Calculated properties

As on Si's site next to a vacancy of Si in 4H-SiC (P63mc) (on the hexagonal site of Si and the quasi-cubic site of Si, net spin 2 μB at charge +1 and 3 μB at charge 0, in a metastable form at charge +1) was studied in HISS (remark: the same atoms are lower as another defect; may be a broken-symmetry spin state; the spin is unsure; such values missed their lab check), where its relaxation energy (charge +1, from the geometry of charge 0) equals 0.37 eV, its Huang Rhys factor (charge +1, from the geometry of charge 0) equals 6.6, its effective phonon energy (charge +1, along the +1/0 configuration coordinate) equals 48 meV, its relaxation energy (charge 0, from the geometry of charge +1) equals 0.31 eV, its Huang Rhys factor (charge 0, from the geometry of charge +1) equals 5.8 and its effective phonon energy (charge 0, along the +1/0 configuration coordinate) equals 45 meV.